DFT results

| Crystal | Space group | Case | Theory | Remark | Result |
|---|---|---|---|---|---|
| PdCu$_3$(0001) surface | P6$_3$/mmc, no. 194 | 8.4 Å thick film | GGA-PBEsol | doubtful | near-Fermi-level density of states (DOS, window half-width ≈ 0.2 eV) 0.370 states/eV per atom |
| Cd$_4$HgS$_3$Te$_2$(010) surface | Cm, no. 8 | 6.5 Å thick film | SCAN+rVV10 | doubtful: it includes the strain energy of another functional's geometry | E$_{surf}$ 0.42 J m⁻² |
| K$_3$Cl$_2$I(11$\bar{2}$0) surface | P$\bar{3}$m1, no. 164 | 9.2 Å thick film | r2SCAN meta-GGA | - | electron affinity 1.18 eV |
| SrLaPt$_2$As$_2$ | P$\bar{3}$m1, no. 164 | - | GGA-PBEsol | - | bulk modulus B$_0$ 93 GPa |
| HfTiO4 | I41md | - | HSE06 hybrid DFT | - | Hill-averaged shear modulus G$_H$ 109.0 GPa; modulus of elasticity (Hill average) 282.0 GPa; mixing enthalpy with respect to P42/mnm TiO$_2$ and P42/mnm HfO$_2$ 25.23 meV per atom; Poisson's ratio (Voigt–Reuss–Hill average) 0.294; polycrystalline P-wave velocity 7.293 km/s; polycrystalline shear wave velocity 3.937 km/s |
| Hf3TiIn | Cmcm | (001) surface, 4.4 Å film | GGA-PBEsol | - | E$_{surf}$ 1.67 J m⁻² |
| In$_3$P$_2$Sb(110) surface | Cmc2$_1$, no. 36 | 12.7 Å thick film | DFT-LDA | doubtful: it includes the strain energy of another functional's geometry | E$_{surf}$ 0.55 J m⁻² |
| Fe$_{16}$Al$_{15}$Pt | Fm$\bar{3}$m, no. 225 | - | GGA-PBEsol | - | near-Fermi-level density of states (DOS, window half-width ≈ 0.4 eV) 1.182 states/eV per atom; spin polarization near the Fermi level -47.92 %; largest single-site spin moment (m$_{max}$) 0.831 μB |
| ZrIrAs(10$\bar{1}$0) surface | P$\bar{6}$2m, no. 189 | 5.7 Å thick film | GGA-PBEsol | doubtful: the cells may differ in a second way, such as a distortion that only some of them made, so their differences needn't come from the stated change | near-Fermi-level density of states (DOS, window half-width ≈ 0.2 eV) 0.715 states/eV per atom |
| Sc$_2$N(001) surface | I4$_1$/amd, no. 141 | 4.7 Å thick film | r2SCAN meta-GGA | - | computed energy gap 0.00 eV |
| Mn$_3$N(11$\bar{2}$0) surface | P$\bar{6}$m2, no. 187 | 7.7 Å thick film | PBEsol+DMFT | - | computed energy gap 0.00 eV |
| Hf$_3$Nb$_4$C$_2$N$_5$ | P1, no. 1 | - | DFT-LDA | - | near-Fermi-level density of states (DOS, window half-width ≈ 0.4 eV) 0.341 states/eV per atom |